Simulation summary

(010) Ac<sub>3</sub>BC<sub>2</sub>N surface (space group Cmcm); r²SCAN; γ<sub>surf</sub>: 0.61 J m-2
(120) La<sub>11</sub>Rh<sub>4</sub>In<sub>9</sub> surface (space group Cmmm); r²SCAN; γ<sub>surf</sub>: 0.90 J m-2
Ti16Ru15Sb (space group Fm-3m), (331) surface; GGA-PBEsol; γ<sub>surf</sub>: 2.70 J m-2
(11-21) TaNi<sub>2</sub>Be surface (space group P6<sub>3</sub>/mmc), no spin; GGA-PBEsol; γ<sub>surf</sub>: 2.88 J m-2
Na2MoTe4O12 (space group C2/c), (110) surface; r²SCAN; γ<sub>surf</sub>: 0.29 J m-2
(010) Bi<sub>2</sub>PtSe<sub>2</sub> surface (space group P1); r²SCAN; γ<sub>surf</sub>: 0.15 J m-2
(010) KNb<sub>2</sub>O<sub>5</sub> surface (space group Cmcm); r²SCAN; γ<sub>surf</sub>: 0.22 J m-2
(100) gallium arsenide surface; r²SCAN; γ<sub>surf</sub>: 0.97 J m-2; vs lab value: GaAs (zinc-blende, F-43m): surface energy 0.86 J/m² ((110) face)
(01-12) Nb<sub>6</sub>Ni<sub>16</sub>Ge<sub>3</sub>As<sub>4</sub> surface (space group R-3m), no spin; r²SCAN; γ<sub>surf</sub>: 1.84 J m-2
(101) BaPd<sub>4</sub>Al<sub>2</sub>Si<sub>2</sub> surface (space group P4/mmm); r²SCAN; γ<sub>surf</sub>: 1.11 J m-2
CaPtBi (space group F-43m), (111) surface; r²SCAN+rVV10; γ<sub>surf</sub>: 0.93 J m-2
(1 0 1) Nd3 Pb1 S8 Sb4 Se4 surface (space group P1); r²SCAN+rVV10; γ<sub>surf</sub>: 0.40 J m-2
(001) Cu<sub>7</sub>HfTa<sub>7</sub>TcN<sub>16</sub> surface (space group C2/m); r²SCAN (remark: may be polar); γ<sub>surf</sub>: 1.39 J m-2
(100) W<sub>3</sub>Co<sub>3</sub>C surface (space group Fd-3m); r²SCAN; γ<sub>surf</sub>: 3.35 J m-2
Cu2BeSnTe4 (space group I-4), (211) surface; r²SCAN+rVV10 (remark: may be polar); γ<sub>surf</sub>: 0.58 J m-2
(11-1) Ba<sub>4</sub>P<sub>2</sub>S surface (space group Cc); r²SCAN+rVV10 (remark: may be polar); γ<sub>surf</sub>: 0.74 J m-2
In2SbSe2 (space group C2/m), (20-1) surface; r²SCAN+rVV10; γ<sub>surf</sub>: 0.47 J m-2
(102) MgGa<sub>2</sub>SiAs<sub>4</sub> surface (space group I-42m); r²SCAN; γ<sub>surf</sub>: 0.71 J m-2
Y9Co8Ga7 (space group Pm), (101) surface; r²SCAN; γ<sub>surf</sub>: 1.23 J m-2
Fe3NiAl4 (space group Pmma), (102) surface; r²SCAN; γ<sub>surf</sub>: 2.41 J m-2
(110) V<sub>9</sub>Mn<sub>8</sub>Fe<sub>2</sub> surface (space group I4/mmm); r²SCAN; γ<sub>surf</sub>: 2.30 J m-2
Ti2CO (space group I41/amd), (001) surface; r²SCAN; γ<sub>surf</sub>: 1.77 J m-2
Tl11CuPa4F32 (space group Cm), (011) surface; r²SCAN (remark: perhaps lowered by a distortion); γ<sub>surf</sub>: 0.17 J m-2
(001) La<sub>4</sub>Cu<sub>2</sub>Te<sub>3</sub> surface (space group Cmc2<sub>1</sub>); r²SCAN; γ<sub>surf</sub>: 0.84 J m-2
(110) Cd<sub>23</sub>PtSe<sub>24</sub> surface (space group C2/m); r²SCAN; γ<sub>surf</sub>: 0.41 J m-2
(010) PdRuSbTe<sub>3</sub> surface (space group P2<sub>1</sub>); r²SCAN+rVV10; γ<sub>surf</sub>: 0.78 J m-2
(10-10) ordered NaSn<sub>0.75</sub>Ge<sub>0.25</sub>P surface (space group P3m1); r²SCAN+rVV10 (remark: may be polar); γ<sub>surf</sub>: 0.74 J m-2
(001) silver sulfide bromide surface (space group Cmcm); r²SCAN (remark: perhaps lowered by a distortion); γ<sub>surf</sub>: 0.15 J m-2
(100) NaBa<sub>24</sub>N<sub>8</sub>F<sub>23</sub> surface (space group Cm); r²SCAN; γ<sub>surf</sub>: 0.22 J m-2
(021) silver antimonate surface (space group Cmcm); r²SCAN (remark: may be polar); γ<sub>surf</sub>: 1.00 J m-2
(100) CdBe<sub>4</sub>Te<sub>5</sub> surface (space group P2<sub>1</sub>); r²SCAN+rVV10; γ<sub>surf</sub>: 0.47 J m-2
LiNiSn (space group F-43m), (210) surface, no spin; r²SCAN; γ<sub>surf</sub>: 0.62 J m-2